With r2SCAN, we obtain for ordered In0.5Al0.5F2 (P4/mmm) an electron density of states mass of 1.3 m_e, an effective density of conduction states at 300 K of 3.6e+19 per cm³, a distance to the next conduction band of 2.30 eV, a hole mass of 2.7 m_e, a hole density of states mass of 13 m_e and an effective density of valence states at 300 K of 1.1e+21 per cm³.